Simulation summary

baddeleyite (ZrO$_{2}$), nearest-neighbor N$_\text{O}$–N$_\text{O}$ pair, energetically preferred configuration in each charge state; HSE06 (remark: the spin is unsure; the supercell may bias an open shell's anisotropy; not checked against measurements); lowest eigenvalue of the elastic dipole tensor in charge state +2, with the Fermi level at the VBM (positive for lattice expansion) 2.1 eV; middle eigenvalue of the elastic dipole tensor, charge state +2, E$_{F}$ at the valence band maximum (positive for lattice expansion) 5.4 eV; P$_{1}$ in the +2 charge state for E$_{F}$ = E$_{v}$ (elastic dipole principal values ordered P$_{1}$ ≥ P$_{2}$ ≥ P$_{3}$, positive for dilatation of the crystal) 11.4 eV
amorphous In-Ga oxide (In:Ga = 2:1), O atom (bonded to 2 In and 1 Ga; to 3 In and 1 Ga without the defect; 2.98 Å from the defect) at interstitial H (charge -1; as a hydroxyl; nearest metals In at 2.8 Å, In at 2.8 Å, In at 3.0 Å, In at 3.0 Å and In at 3.2 Å); r2SCAN (remark: not checked against measurements; a learned potential made the glass; metals trap two of the electrons, and in HSE06 such forms are almost never as stable as charge +1; includes a lasting rearrangement of the glass; without the cell's charged background, about 0.2 eV higher per unit of positive charge; with the core hole its sign may differ); ΔE$_{B}$(O 1s, initial state) with respect to the pristine-film O average -0.19 eV; initial-state O 1s core-level shift (CLS) from the same atom's binding energy in the pristine structure -0.78 eV
GaP, nearest-neighbor V$_\text{P}$–H$_\text{i}$ pair, in the q = 0 charge state; r2SCAN (remark: the vacancy's electrons may be shared out unevenly); Bader charge of one Ga atom 2.0 Å from the defect center 0.82 e; Bader charge of one Ga atom 2.1 Å from the defect center 0.81 e; Ga Bader charge (mean of 2 atoms, 2.5 Å from defect centre) 0.55 e; P Bader charge (mean of 4 atoms, 3.5 Å from defect centre) -0.79 e; P Bader charge (mean of 2 atoms, 3.6 Å from defect centre) -0.79 e; Bader charge of one P atom 3.7 Å from the defect center -0.80 e
amorphous InGaZnO_x (In/Ga/Zn molar ratio 4/1/1), O atom (bonded to 3 In, 1 Ga and 1 Zn; to 3 In and 1 Ga without the defect; 2.65 Å from the defect) at an O vacancy holding two H (charge 0; as two H on metals; the missing O was bonded to 3 In and 1 Zn; nearest metals In at 2.2 Å, Zn at 2.2 Å, In at 2.3 Å, In at 2.5 Å and Ga at 3.2 Å); r2SCAN (remark: such values missed their lab check; a learned potential made the glass); C_Q (e²qQ/h) of ¹⁷O -1.98 MHz; EFG asymmetry parameter η 0.56
alpha-cristobalite SiO$_{2}$ (101) surface carrying 4.9 × 10¹⁴ single silanols/cm², band of the bend of OH bonded to Si (mixed with the Si-O stretch of OH bonded to Si; motion of the slab's own bonds; 5 modes per cell) at the reacting site after the step Sn-O-H* + HfCl4 → Sn-O-HfCl3* + HCl (earlier: SnCl4 binds at O-H and loses Cl as HCl, then H2O replaces the grafted group's Cl with OH, releasing HCl (three times)), cell area 1.6 nm²; r²SCAN+rVV10 (remark: such values missed their lab check in r2SCAN+rVV10; the product may have lower forms); harmonic vibrational frequency (intensity-weighted average) 889 cm⁻¹
gaseous BBr3(NCMe), name: (acetonitrile)tribromoboron; G0W0@ωB97X-D3(BJ)//ωB97X-D3(BJ); binding energy of the occupied level numbered 7 from the HOMO, degenerate sets counted once 15.3 eV; binding energy of the occupied level numbered 8 from the HOMO, degenerate sets counted once 17.9 eV; binding energy of the occupied level numbered 9 from the HOMO, degenerate sets counted once 18.7 eV
Ge(111) whose top Ge atoms each carry one H, after 7.2 O per nm² have adsorbed, reaction 1/2 O2(g) → O(surface), 1.25 nm² surface cell; r²SCAN+rVV10 (remark: this method missed its lab check on metals); average reaction energy from zero to this coverage -2.58 eV; incremental reaction energy, averaged from 2.4 per nm² up to this coverage -2.59 eV
NbC (space group Fm$\bar{3}$m), vacancy-mediated migration of Au, C-site species + V_C pair, chemical-potential range cut off by elemental precipitation or spontaneous vacancies, stability against other compounds not imposed; optB86b-vdW on r²SCAN geometries (remark: the same calculation in r2SCAN missed its lab check; diffusion in real samples may be far faster); diffusion activation energy at the equilibrium vacancy concentration under Nb-rich conditions 3.32 eV; diffusion activation energy at the equilibrium vacancy concentration under C-rich conditions 3.45 eV